r2SCAN gives Cs<sub>2</sub>GaAlH<sub>4</sub> (No. 51) a r2SCAN electronic dielectric constant of 5.38. r²SCAN+U predicts that FeCrO<sub>4</sub>(OH) (No. 15) has a calculated minimum vertical gap between the valence and conduction bands of 2.25 eV. r2SCAN predicts that ScMn<sub>2</sub> (No. 194) has a mean atomic volume of 17.0 Å³/atom. PBEsol gives Tl<sub>3</sub>(CO<sub>3</sub>)Cl (No. 8) a calculated minimum vertical gap between the valence and conduction bands of 2.28 eV. r2SCAN gives YFe<sub>2</sub>Rh<sub>3</sub>Sb<sub>3</sub> (No. 44) an enthalpy of formation of -0.47 eV per atom. diffusion Monte Carlo on cohesion (with LDA's fixed nodes) gives T2-MgAl2C2 (P-3m1) an E<sub>coh</sub> (DMC) of 4.92 eV per atom. r²SCAN+rVV10 gives Al1 Cs2 S4 Sc1 (C2, no. 5) an enthalpy of formation of -1.72 eV per atom. HSE06 gives TbErCl<sub>6</sub> (No. 147) (remark: 4f levels left out) a calculated minimum vertical gap between the valence and conduction bands of 5.21 eV.